DFT results

compound  case  method  remark  initial-state contribution to the O 1s binding energy shift from the average over O atoms in the defect-free film [eV]  initial-state chemical shift of the O 1s XPS binding energy from the same atom's defect-free value [eV]
amorphous In-Ga-Zn oxide (In:Ga:Zn = 1:1:2)  O atom (bonded to 1 In and 3 Zn; 2.85 Å from the defect) at an O vacancy holding one H (charge -1; as H on metal; the missing O was bonded to 2 Ga and 1 Zn; nearest metals Ga at 1.6 Å, Zn at 2.0 Å, In at 3.0 Å, Zn at 3.2 Å and Zn at 3.4 Å)  r2SCAN  not checked against measurements; a learned potential made the glass; it may ionize in a larger cell; metals trap two of the electrons, and in HSE06 such forms are almost never as stable as charge +1; includes a lasting rearrangement of the glass; without the cell's charged background, about 0.2 eV higher per unit of positive charge; with the core hole its sign may differ  0.25  0.15